## Mg2TiO3 in P-6m2
r²SCAN results
volume per atom: 9 Å³/atom

## rhombohedral V$_2$CSb in R-3m
r²SCAN results
volume per atom: 14 Å³/atom